IrBi2 (space group Pnnm)
functional: r2SCAN+rVV10
reflectance (450 nm): 53 %
reflectance (550 nm): 50 %
reflectance (633 nm): 48 %
reflectance (650 nm): 48 %

TaNb2W2 (space group Cmcm)
functional: DFT (r2SCAN)
reflectance (450 nm): 53 %
reflectance (550 nm): 55 %
reflectance (633 nm): 58 %
reflectance (650 nm): 59 %